Computed values

HSE06 run on AlZnPS, (11-20) surface slab, ~13 Å thick, indexed on the ordered crystal's axes, outermost P replaced by As finished: ionization energy = 6.33 eV
TASK run on monoclinic LuO2(0 1 0) slab (C2/m, #12), film 5.3 angstroms in thickness finished: ionization energy = 3.50 eV
WC run on orthorhombic InSc2N3(0 1 0) slab (Pmmn, #59), film 6.8 angstroms in thickness finished: ionization energy = 3.78 eV
HISS run on tetragonal GaZn2AgO4(1 0 0) slab (I-42m, #121), film 9.6 angstroms in thickness finished: ionization energy = 8.29 eV
HSE06 run on orthorhombic HgCu2SiS2Se2(1 1 0) slab (Fmm2, #42), film 11.1 angstroms in thickness finished: ionization energy = 6.12 eV
TASK run on monoclinic GaNaAs(0 0 1) slab (C2/m, #12), film 7.1 angstroms in thickness finished: ionization energy = 2.52 eV
AM05 run on CsBC2F8 (P21/m), (010) surface, 3.8 Å film finished: ionization energy = 6.62 eV
PBEsol run on orthorhombic BiScO3(1 0 0) slab (Pnma, #62), film 8.8 angstroms in thickness finished: ionization energy = 5.56 eV
mTASK run on trigonal CdBeSSe(11-20) slab (P3m1, #156), film 17.1 angstroms in thickness finished: ionization energy = 5.21 eV
TASK run on monoclinic HgCsBrI2(0 1 0) slab (P2_1/m, #11), film 10.1 angstroms in thickness finished: ionization energy = 6.33 eV
r2SCAN run on orthorhombic ordered In0.8Al0.2P0.2Sb0.8(0 1 0) slab (Imm2, #44), film 11.2 angstroms in thickness finished: ionization energy = 4.69 eV
MS-B86bl run on rhombohedral BiCa2Sb(11-20) slab (R3m, #160), film 7.3 angstroms in thickness finished: ionization energy = 3.63 eV